clean ruthenium (0001) versus OH-terminated amorphous SiO$_{2}$ (4.1 OH/nm²), initial uptake of (ethylcyclopentadienyl)(pyrrolyl)ruthenium after the inhibitor aniline (100 Pa; a full layer wherever it stays), p$_{precursor}$ = 10 Pa | transition-state theory on rev-vdW-DF2//r2SCAN+rVV10 (no better than guessing on published processes) (remark: this method missed its lab check on sticking probabilities; first steps on ideal surfaces, not a film's selectivity; one patch of a glass that a learned potential made; the limits are for a further step that takes 1 s or no time; the slab has a lower form; this approach missed its lab check on selectivity; uptake on Ru(0001) may be too high; uptake on SiO2 is rough) | lower bound on the uptake rate on Ru(0001) relative to that on SiO$_{2}$ at 150 °C, as log10 0.0 | upper limit of log10(R_Ru(0001)/R_SiO$_{2}$) for uptake at 150 °C 6.9